[CCSD(T)//PBE0-D3(BJ)] gas-phase reaction Hf(NMe2)3(NEt2) → HfH(NMe2)3 + EtN=CHMe (remark: not checked against measurements): reaction enthalpy at 298 K = 175.7 kJ/mol
[PBEsol on r²SCAN geometries] added Zn atom in a-Al2O3, mean over the most stable site of each cell (remark: not checked against measurements; a learned potential made the glass): transition level above valence band (+2/0) = 2.44 eV
[scalar-relativistic LDA] pair of neutral Ni and Te atoms in vacuum, head-on approach along the lowest potential curve found, at the stated c.m. energy (remark: not checked against measurements): distance of closest approach (at 1000 eV) = 0.624 Å, distance of closest approach (at 3000 eV) = 0.4507 Å
[LAK] Ti2PbC (space group P63/mmc) (remark: not checked against measurements): Fermi surface area summed over both spins = 24.4 Å⁻², mean Fermi velocity = 5.32 ×10⁵ m/s, density of states at the Fermi level = 0.512 states/(eV atom)
[PBE0-D4//rev-vdW-DF2] gaseous Be2Cl4 in the saturated vapor over solid BeCl2, chain structure, space group Ibam, 2 formula units per primitive cell (remark: the same calculation in rev-vdW-DF2 missed its lab check on differences between like compounds; melting and decomposition are ignored): mole fraction (at the temperature where the vapor pressure is 1 Torr) = 0.39
[ωB97M-V//ωB97X-D3(BJ)] gaseous MnH(CO)4, name: tetracarbonylhydridomanganese: Mn 3d share of the extra electron's orbital in the relaxed anion = 43 %, C 2p share of the extra electron's orbital in the relaxed anion = 31 %, O 2p share of the extra electron's orbital in the relaxed anion = 14 %, C 2s share of the extra electron's orbital in the relaxed anion = 4 %, share of the extra electron's orbital in the relaxed anion that lies outside the free atoms' occupied shells = 5 %, root-mean-square radius of the extra electron's orbital in the relaxed anion = 1.8 Å
[ωB97M-V without VV10//ωB97X-D3(BJ)] gaseous XeF4, name: xenon tetrafluoride: dipole moment = 0.00 D
[r²SCAN] single N-for-O substitution in an amorphous oxide with cation composition In:Ga:Zn = 3:2:1, at an O site with original Ga–O bonds of 1.98 and 2.11 Å and In–O bonds of 2.12 and 2.19 Å (remark: a learned potential made the glass; not checked against measurements, and a related check on crystals missed; the RPA puts such levels lower in energy; one site in one model): transition level below conduction band (+1/-1) = 0.87 eV